{"compound": "LaSrRbTeO6", "space_group": "No. 216", "method": "PBE", "m_e* [m₀]": 0.56}
{"compound": "HfZnCu2S4", "space_group": "No. 82", "system": "[110] axis strained by +2%, remaining dimensions unchanged", "method": "PBEsol", "m_e* [m₀]": 0.57}
{"compound": "WS2 (tungsten disulfide)", "space_group": "No. 194", "method": "GFN1-xTB (tight binding)", "remark": "doubtful", "m_e* [m₀]": 0.87}
{"compound": "AlGa6P2As5", "space_group": "No. 160", "system": "+2% strain applied along the [0001] axis", "method": "LDA", "m_e* [m₀]": 0.05}
{"compound": "TiO2-II", "space_group": "Pbcn", "system": "-1% uniaxial strain along [010]", "expt.": "unstrained TiO2 (anatase, I41/amd): electron mass 1 m_e (approximate)", "method": "PBEsol", "remark": "doubtful", "m_e* [m₀]": 1.95}
{"compound": "AlB3N2P2", "space_group": "No. 160", "system": "P = 6 GPa", "method": "PBEsol", "m_e* [m₀]": 0.39}
{"compound": "YRb2Te2F", "space_group": "No. 65", "method": "PBEsol", "remark": "doubtful", "m_e* [m₀]": 0.32}
{"compound": "Al2GaN3", "space_group": "No. 21", "system": "(100) plane strained biaxially by +3%, remaining dimensions unchanged", "method": "r2SCAN", "m_e* [m₀]": 0.25}